Q: What does DFT-PBE give for SrCoTl4 [Cmcm]?
A: The net moment is 0.0 μB per atom.

Task: estimate the SCAN result for rhombohedral ScTiAl$_2$O$_6$ [#146].
Answer: net moment 0.1 μB per atom

Task: estimate the DFT-PBE result for FeCo3 [P4/mmm] (+1% biaxial strain in the (100) plane).
Answer: net moment 1.9 μB per atom

Task: estimate the DFT-PBEsol result for MoSnS4 [Cmmm] (on the lattice of VSnS4).
Answer: net moment 0.1 μB per atom

Task: estimate the PBE+U result for orthorhombic Tl$_5$CrF$_9$ [#26].
Answer: net moment 0.1 μB per atom

Task: estimate the DFT (LDA) result for SrBiFeMnO6 [R3].
Answer: net moment 0.8 μB per atom

Task: estimate the DFT-r2SCAN result for Ba2SrIrO6 [Fm-3m] (-3% uniaxial strain along [001], other dimensions held) (remark: not the ground state).
Answer: net moment 0.3 μB per atom

Task: estimate the PBE+U result for monoclinic PtMn$_3$O$_7$ [#11].
Answer: net moment 0.9 μB per atom

Q: What does DFT-HSE06 give for rhombohedral CdCu$_3$SnSiO$_8$ [#160]?
A: The net moment is 0.2 μB per atom.

Q: What does DFT-PBE give for monoclinic Ni$_2$Cu$_3$Al [#6] (ε$_{biax}$ = +2.4% in the (001) plane, all other strains zero)?
A: The net moment is 0.1 μB per atom.

Task: estimate the MS2 result for hexagonal MoSbF [#187] (at the lattice parameters of MoAsF).
Answer: net moment 0.1 μB per atom

Task: estimate the WC result for orthorhombic MnFe$_2$Co [#47] (-0.75% uniaxial deformation along [100]).
Answer: net moment 2.0 μB per atom

Task: estimate the DFT (LDA) result for cubic Ru$_3$HgC [#221].
Answer: net moment 0.0 μB per atom

Task: estimate the revPBE result for ZrV3N4 [Cmmm] (remark: not the ground state; doubtful).
Answer: net moment 0.2 μB per atom

Task: estimate the DFT-PBE result for tetragonal MnPdPtCo [#99].
Answer: net moment 1.4 μB per atom

Task: estimate the PBE+U result for monoclinic CoZnO$_2$ [#8] (-1.5% (001) biaxial strain).
Answer: net moment 0.0 μB per atom

Task: estimate the DFT-PBEsol result for orthorhombic PbMn$_2$SeTe$_2$ [#44] (at the lattice parameters of PbMg$_2$SeTe$_2$).
Answer: net moment 1.7 μB per atom

Task: estimate the DFT-PBE result for layered perovskite Sr2RuO4 [I4/mmm] (-1.6% biaxial strain in the (001) plane).
Answer: net moment 0.0 μB per atom

Q: What does rev-vdW-DF2 give for Cr2OSCl2 [Pmm2] (on the lattice of Cr2OSBr2)?
A: The net moment is 1.0 μB per atom.

Task: estimate the DFT (LDA) result for tetragonal MnI$_2$ [#123] (remark: not the ground state).
Answer: net moment 1.6 μB per atom

Task: estimate the DFT-PBEsol result for orthorhombic Cd$_3$MnSe$_4$ [#25].
Answer: net moment 0.0 μB per atom

Task: estimate the DFT-PBE result for cubic CaV$_2$O$_6$ [#225] (at the lattice parameters of CaTa$_2$O$_6$).
Answer: net moment 0.0 μB per atom

Task: estimate the DFT-PBEsol result for ZrMn6Al3As3 [P-6m2].
Answer: net moment 0.9 μB per atom

Task: estimate the DFT-r2SCAN result for orthorhombic MnFe$_2$Pd$_3$Ni$_6$ [#25] (+2.4% (001) biaxial strain).
Answer: net moment 1.3 μB per atom

Q: What does vdW-DF-cx give for CoAg2Al5 [P-3m1]?
A: The net moment is 0.1 μB per atom.

Q: What does rSCAN give for a freestanding sheet of GeCrTe$_3$ (strained +1.6% along both in-plane axes)?
A: The net moment is 0.6 μB per atom.

Task: estimate the PBE+U result for Rb2KNiO3 [P21/c].
Answer: net moment 0.0 μB per atom

Task: estimate the DFT-PBEsol result for tetragonal CoFe$_2$Ni [#99].
Answer: net moment 1.8 μB per atom

Q: What does DFT-r2SCAN give for orthorhombic Co$_2$ZrSnH$_6$ [#38] (+1.6% (001) biaxial strain)?
A: The net moment is 0.3 μB per atom.

Task: estimate the PBE+U result for triclinic CsRb$_3$MnO$_4$ [#2].
Answer: net moment 0.3 μB per atom

Q: What does DFT-PBE give for monoclinic CoRu$_3$Si$_4$ [#6] (pressure: 6 GPa)?
A: The net moment is 0.1 μB per atom.

Task: estimate the DFT-PBEsol result for tetragonal NaCuVN$_2$ [#115].
Answer: net moment 0.1 μB per atom